Computed values

1. Heusler LiPd2Ge (Fm-3m), r2SCAN structure: HSE06 (remark: the lattice has imaginary phonons at 295 K in one or more functionals) ρ₀ × λ, isotropic constant electron mean free path 7.83 ×10⁻¹⁶ Ω m²
2. gas-phase reaction MoO2I → MoOI + O: a collision-limit estimate on ωB97M-V//PBE0-D3(BJ) with Lindemann falloff (remark: not checked against measurements) log10 of an upper bound on the rate constant in s⁻¹ at 300 °C, in 100 Pa of N2 -39.3
3. CF2* on m-HfO2(001) fluorinated with 7.6 bridging F per nm², non-dissociative adsorption, θ = 0.95 nm⁻²: r2SCAN+rVV10 (remark: one of several forms of this termination; the surface is metastable, as it has a lower form; at best metastable, as a reacted form is lower in r2SCAN+rVV10) shortest C_ads–Hf_surf bond distance 2.21 angstrom, shortest C_ads–O_surf bond distance 1.47 angstrom, largest change in d(C–F) from the free to the adsorbed molecule 0.053 angstrom
4. near-interface oxygen vacancy in a-ZrO2/a-Al2O3, site in the amorphous ZrO2 film, 1.7 Å off interface 2, bonds to 1 aluminum and 2 zirconium: HSE06 (remark: one site in one model; a nearby site is lower; a lower state of another sort isn't counted; includes a wider rearrangement of the stack; the carrier is trapped on other atoms nearby; not converged with the cell's size; a lower structure may be missing; this method missed its lab check) spacing of the (q/q−1) and (q+1/q) charge transition levels, U_eff = ε(q/q−1) − ε(q+1/q), at q = +1 0.79 eV
5. MgCp2 adsorbed on hydroxylated wurtzite ZnO(10-10), with 3.0 terminal OH, 3.0 bridging OH and 3.0 H2O per nm², non-dissociative adsorption, θ = 0.75 nm⁻²: r2SCAN+rVV10 (remark: partly dissociated, with a bond stretched by over 18%; the gap nearly closes, so it's sensitive to the cell and method; a bond of the surface opens) shortest Mg_ads–O_surf bond distance 1.95 angstrom, largest change in d(Mg–C) from the free to the adsorbed molecule 1.074 angstrom, largest Δd(C-C) on adsorption -0.016 angstrom
6. non-crystalline In-Zn oxide of metal composition In:Zn = 1:3, Zn atom (bonded to 4 O; 3.51 Å from the defect) at interstitial H (charge -1; as H on metal; nearest metals Zn at 1.7 Å, Zn at 1.7 Å, In at 2.6 Å, Zn at 2.8 Å and Zn at 3.0 Å): r2SCAN (remark: not checked against measurements; a learned potential made the glass; usually not the lowest form at this charge; includes a lasting rearrangement of the glass; without the cell's charged background, about 0.2 eV higher per unit of positive charge; with the core hole its sign may differ) initial-state Zn 1s core-level binding energy shift relative to the Zn average in the defect-free film -0.36 eV, initial-state ΔBE(Zn 1s) vs. the same atom without the defect -0.02 eV
7. reaction Co(iPr-dad)* → Co* + iPr-dad* on Si-terminated CoSi2(111), iPr-dad: 1,4-diisopropyl-1,4-diazabutadiene: rev-vdW-DF2 (remark: the saddle has no imaginary mode on a rigid slab; the surface itself rearranges; a much lower path may exist; DFT didn't follow the whole path) d(Co–N) at the transition state for the bond being cleaved 2.06 angstrom, Bader charge on the adsorbate in the transition state (net) -1.45 e, zero-point vibrational energy correction to the forward reaction barrier -0.03 eV
8. anatase titania (I41/amd, tetragonal), Cu(Ti) center, charge 0, spin 3/2, about C2v symmetry, nucleus: Ti with 6 O at 1.88 to 1.98 Å, 3.75 Å from the atom with the most spin, mean of 2 alike: PBEsol on HSE06 geometries (remark: not checked against measurements; a lower, rearranged state exists) ⁴⁷Ti QCC -7.46 MHz
9. a-InGaZnO (In:Ga:Zn = 2:1:3), Zn atom (bonded to 3 O; to 4 O without the defect; 2.41 Å from the defect) at an O vacancy holding one H (charge +1; as H on metal; the missing O was bonded to 1 In, 1 Ga and 2 Zn; nearest metals Ga at 1.8 Å, Zn at 2.0 Å, Zn at 2.4 Å, In at 2.6 Å and Zn at 3.5 Å): LAK on r2SCAN geometries (remark: such values missed their lab check; a learned potential made the glass) C_Q (e²qQ/h) of ⁶⁷Zn 53.6 MHz
10. SiCl3CH3 adsorbed on Ni(111): rev-vdW-DF2 intra-adsorbate C–H bond length 1.10 angstrom, intra-adsorbate C–Si bond length 1.84 angstrom, longest Si-Cl bond length in the adsorbate 2.07 angstrom
11. loss of Cl⁻ from GeClBr on gas-phase electron attachment to leave neutral GeBr: r2SCAN-D4//ωB97X-D3(BJ) (remark: not checked against measurements) thermochemical threshold at 0 K 0.50 eV
12. anti-NiAs-type rhodium monoboride: RPBE + Boltzmann transport (remark: the same calculation in r2SCAN missed its lab check) ρph along the a axis at 673 K 24.8 uOhm cm, c-axis phonon-limited resistivity at 673 K 16.2 uOhm cm, direction-averaged phonon-limited resistivity at 673 K 21.1 uOhm cm
13. gas-phase dissociative electron attachment e⁻ + Te(tBu)2 → Te(tBu)⁻ + tBu: CCSD(T)//ωB97X-D3(BJ) (remark: not checked against measurements) thermochemical threshold at 0 K 0.16 eV
14. amorphous Al2O3 surface at a coverage of 7.2 OH per nm², Si atom (bonded to O and 3 C) of intact adsorbed SiMe3(OEt), adsorption density 0.90 nm⁻²: PBEsol ΔSCF on r2SCAN+rVV10 geometries (remark: its lab check passed, but had no case like this; one small patch, and a learned potential made the glass; the surface is metastable, as it has a lower form) Si 2p3/2 binding energy (referenced to the vacuum level of the adsorbate-free surface, calibrated to one measured line) 106.66 eV
15. aqueous wet-etch step in which water, with help from HF, breaks the Si-O bond of the low-k OSG model Si(CH3)(OH)2-OSiH3, extra explicit waters: 3, etchant: 1 M, mechanism: associative, path: alternative to the lowest found: PBE0-D3(BJ)/SMD//B3LYP-D4 (remark: this method missed its lab check) ΔG‡ at 25 °C (maximum rise in G from the reactants or any prior minimum) 101.7 kJ/mol
16. an SnS-type monolayer of SnS, at -2% biaxial strain, in a form with the cell's two metals shifted opposite ways, on the polar form's lattice: r2SCAN+rVV10 (remark: not checked against measurements) energy measured from that of the polar phase 54.07 meV per 4-atom cell